According to DFT-HSE06, Cd3STe2 (#164) (cell parameters taken from Ca3STe2) has a calculated bandgap energy of 0.00 eV. At the PBEsol+SOC level, Na2RaSnSe4 (#121) shows a calculated bandgap energy of 1.66 eV. According to DFT-HSE06, PbSi4C (#44) (-2.4% uniaxial deformation along [010]) has an atomic volume of 18.9 Å³ per atom. According to DFT-r2SCAN, Cd4HgS4Se (#160) has an E_f of -0.70 eV per atom.